Q: What does r2SCAN+rVV10 give for Hf$_{0.5}$Zr$_{0.5}$O$_{2}$ + 9.38 at.% Sc + 9.38 at.% P (cation basis), orthorhombic Pbca, antipolar (zero external stress, random alloy modelled by one Hf$_{13}$Zr$_{13}$Sc$_{3}$P$_{3}$O$_{64}$ SQS)?
A: The effective coordination number of Sc is 6.3, the mean bond length of Sc is 2.152 Å, the effective coordination number of Hf is 6.5, the mean bond length of Hf is 2.123 Å, the effective coordination number of Zr is 6.4 and the mean bond length of Zr is 2.133 Å.

Task: estimate the r2SCAN+rVV10 result for antipolar orthorhombic (Pbca) Hf0.5Zr0.5O2 with Sc on 12.5% of the cation sites and compensating vacancies on 3.12% of the O sites (clamped to the polar phase's (111) plane at 0% biaxial strain, in its own lowest orientation, one quasi-random Hf14Zr14Sc4O62 cell).
Answer: effective coordination number of Sc 6.4, mean bond length of Sc 2.138 Å, effective coordination number of Hf 6.7, mean bond length of Hf 2.126 Å, effective coordination number of Zr 6.6 and mean bond length of Zr 2.141 Å

Q: What does r2SCAN+rVV10 give for Sc+W co-substituted ZrO$_{2}$ with the tetragonal P42/nmc structure (cation-site fractions: 12.5% Sc, 6.25% W) (zero external stress, random alloy modelled by one Zr$_{26}$Sc$_{4}$W$_{2}$O$_{64}$ SQS)?
A: The effective coordination number of Sc is 6.3, the mean bond length of Sc is 2.157 Å, the effective coordination number of Zr is 6.6, the mean bond length of Zr is 2.150 Å, the effective coordination number of W is 5.0 and the mean bond length of W is 1.875 Å.

Task: estimate the r2SCAN+rVV10 result for Sc/W co-doped orthorhombic Pbcn Hf$_{0.5}$Zr$_{0.5}$O$_{2}$ with 6.25% Sc and 3.12% W on the cation sites (zero external stress, random alloy modelled by one Zr$_{15}$Hf$_{14}$Sc$_{2}$WO$_{64}$ SQS).
Answer: effective coordination number of Sc 5.9, mean bond length of Sc 2.106 Å, effective coordination number of Hf 5.7, mean bond length of Hf 2.076 Å, effective coordination number of Zr 5.8 and mean bond length of Zr 2.095 Å

Task: estimate the r2SCAN+rVV10 result for Sc+V co-substituted HfO$_{2}$ with the tetragonal P42/nmc structure (cation-site fractions: 6.25% Sc, 6.25% V) (zero external stress, random alloy modelled by one Hf$_{28}$Sc$_{2}$V$_{2}$O$_{64}$ SQS) (remark: the tetragonal cell is distorted, and is tetragonal only on average).
Answer: effective coordination number of Sc 6.4, mean bond length of Sc 2.163 Å, effective coordination number of Hf 6.5, mean bond length of Hf 2.127 Å, effective coordination number of V 4.0 and mean bond length of V 1.747 Å